Calculated properties

AlC4Hf2Ta [Pmmm, #47] by PBEsol => Debye characteristic temperature from elastic data 579.2 K
Ca6O8Ti [Fm-3m, #225] by PET-OMat-S (machine-learned potential) (remark: without LO-TO splitting) => ω_max(Γ) 557 cm-1
N3Zr4 [R-3m, #166] by r²SCAN+SOC => electronic density of states near the Fermi level (within about 0.2 eV) 0.533 states/eV per atom
BaCaOSe [P6_3mc, #186], in the BaCaOS lattice by HSE06 => calculated band-gap energy 4.14 eV
Cd3HgSTe3 [Pm, #6], at 6 GPa by HSE06 => cell parameter a 7.150 Å, length of lattice vector b 4.350 Å, lattice constant c 7.544 Å, D_calc 6.742 g/cm3, nearest-neighbor distance averaged over all atoms 2.605 Å, minimum distance from S to its nearest neighbors 2.481 Å
Al3AuIn2Sc3 [P-62m, #189] by r²SCAN => calculated band-gap energy 0.00 eV
Sn4SSeTe2 [Pm] by r²SCAN+rVV10 => D_calc 5.941 g/cm3, nearest-neighbor distance averaged over all atoms 2.750 Å, cell parameter a 4.740 Å, length of lattice vector b 4.216 Å, lattice constant c 11.76 Å, conventional unit cell angle β 90.36 deg
BrCs2F5KMo [I4mm, #107], +1.5% (001) biaxial strain by r²SCAN => lowest q = 0 optical phonon frequency ν_opt (minus sign if imaginary) 45.78 cm-1